Simulation summary

We ran CCSD(T)//PBE0-D3(BJ) on the gas-phase reaction SiHMe(OEt)2 + NH3 → SiH(NH2)(OEt)2 + CH4 (remark: not checked against measurements; the barrier from the reactants' complex may be much higher) and found that its one-step enthalpic barrier at 298 K, measured from the isolated reactants is 201.6 kJ mol⁻¹.

We ran r²SCAN+rVV10 on the added Al atom (originally bonded to 5 F) carrying 3 CH3 (the surface has 3 F fewer) on α-AlF3(01-12) with one added AlF3 unit (1.92 nm² cell) (remark: a state may be metastable) and found that its Al Bader charge is 2.41 e, its total Bader charge of the ligands is -2.25 e, its Δz of the Al atom (positive outward) is 1.09 angstrom, its shortest aluminum–surface bond length is 1.77 angstrom and its number of bonds still linking the Al atom to the surface is 1.

We ran HSE06 on r²SCAN geometries on a Ga atom (bonded to 4 O; 3.65 Å from the defect) at interstitial H (charge -1; as H on metal; nearest metals In at 1.8 Å, Ga at 2.7 Å, Zn at 2.8 Å, Ga at 3.1 Å and In at 3.3 Å) in amorphous InGaZnO4 of low density (4.75 g/cm³) (remark: such values missed their lab check; a learned potential made the glass; usually not the lowest form at this charge) and found that its ⁷¹Ga NMR quadrupolar coupling parameter C_Q is 25.8 MHz.

When the gas-phase ligand exchange WOCl4 + SiH2Cl2 → WH(O)Cl3 + SiHCl3 is calculated with ωB97M-V//ωB97X-D3(BJ) (remark: not checked against measurements), the reaction enthalpy ΔH<sub>r</sub> (298 K) is -24.4 kJ mol⁻¹, the Δ<sub>r</sub>G(100 °C, 1 bar) is -29.6 kJ mol⁻¹, the Δ<sub>r</sub>G(200 °C, 1 bar) is -31.1 kJ mol⁻¹, the Δ<sub>r</sub>G(300 °C, 1 bar) is -32.6 kJ mol⁻¹ and the Δ<sub>r</sub>G(400 °C, 1 bar) is -34.1 kJ mol⁻¹.

When the band of the O-H stretch of hydrogen-bonded OH bonded to Si (the lower in wavenumber of 2 such; one mode per cell) at the reacting site after the step O-SiH3* + H2O → O-SiH2(OH)* + H2 (earlier: SiH3(NiPr2) binds at O-H and loses NiPr2 as HNiPr2) on alpha-cristobalite SiO<sub>2</sub> (101) surface carrying 4.9 × 10¹⁴ single silanols/cm² (supercell cross-section 1.6 nm²) is calculated with r²SCAN+rVV10 (remark: not checked against measurements; the product may have lower forms), the integrated IR absorption intensity per cell, polarised along the surface normal is 120 km/mol.

We ran r²SCAN on Cl substitution for Al at the (112)[1-10] symmetric tilt GB in CuAl<sub>2</sub> (θ phase) (solute coverage of one atom per 0.83 nm²) (remark: not checked against measurements; the fracture surfaces are metastable) and found that its ΔW<sub>sep</sub> per solute atom (Rice-Wang), as-cleaved solute site, negative for embrittlement is -2.22 eV, its change in the Griffith work of interfacial separation due to the solute (solute left at the site where cleavage finds it) is -0.43 J m⁻² and its E<sub>seg</sub>^FS (substitutional in bulk CuAl<sub>2</sub> → as-cleaved surface site, negative = bound) is -3.08 eV.

When the reaction CH3CH2CH2* → CH3CHCH2* + H* on N-terminated ε-TaN(10-11) is calculated with harmonic transition-state theory on RPBE//rev-vdW-DF2, the log10 of the rate constant of the forward reaction in s⁻¹ at 200 °C is 11.2, the log10 of the rate constant of the forward reaction in s⁻¹ at 300 °C is 11.5, the log10 of the rate constant of the forward reaction in s⁻¹ at 400 °C is 11.8 and the 300 °C reverse rate constant per site at unit coverages, log10(k/s⁻¹) is 6.6.

When Ru on Cu(100)-supported pseudomorphic bilayer Co (one adatom) is calculated with transition-state theory on r²SCAN+rVV10 with PBEsol's prefactor (remark: not checked against measurements; the added element's arrangement is assumed), the rate constant k<sub>hop</sub>(25 °C) per path, easiest direction is 0.0022 s⁻¹, the rate constant k<sub>hop</sub>(100 °C) per path, easiest direction is 2.4 s⁻¹, the rate constant k<sub>hop</sub>(250 °C) per path, easiest direction is 7200 s⁻¹ and the rate constant k<sub>hop</sub>(400 °C) per path, easiest direction is 600000 s⁻¹.